Simulation summary

Cu2ZnF8 (P21/c, no. 14)
functional: r²SCAN
elastic constant C46: 3.2 GPa

Y7Au2S2 (Imm2)
functional: r²SCAN
volume: 25.2 Å³ per atom

Zn6VO4(PO4)3 (P1, no. 1)
functional: r²SCAN
formation energy per atom: -2.13 eV atom⁻¹

SrYAgSn (F-43m)
functional: r²SCAN
λ at the reflectance dip: 680 nm
reflectance at the dip minimum: 46 %

WSe6ICl6 (P-1, no. 2)
functional: r2SCAN+U+rVV10
net magnetization: 0.07 μ_B/atom

La2Mn2Si2N (C2/m, no. 12)
functional: r²SCAN
absolute value of the nuclear quadrupole coupling constant of manganese: 27.2 MHz
highest-frequency Mn NQR line: 7.92 MHz
Vzz at the Si nucleus: 4.26 ×10²¹ V/m²
(Vxx − Vyy)/Vzz at the Si site: 0.01
Vzz at the N nucleus: -0.38 ×10²¹ V/m²
(Vxx − Vyy)/Vzz at the N site: 0.78

C7H13FeNO9 (P-1)
functional: r2SCAN+U+rVV10
average QTAIM charge of N: -1.34 e
average QTAIM charge of H: 0.51 e
average QTAIM charge of Fe: 1.54 e
average QTAIM charge of C: 0.65 e
average QTAIM charge of O: -1.26 e

RbGd(SO4)2·H2O (P21/c, no. 14)
functional: r²SCAN
Vzz at the Rb nucleus: 2.32 ×10²¹ V/m²
(Vxx − Vyy)/Vzz at the Rb site: 0.51
absolute value of the nuclear quadrupole coupling constant of rubidium: 7.50 MHz
highest-frequency Rb NQR line: 3.91 MHz
Vzz at the Gd nucleus: -4.08 ×10²¹ V/m²
(Vxx − Vyy)/Vzz at the Gd site: 0.88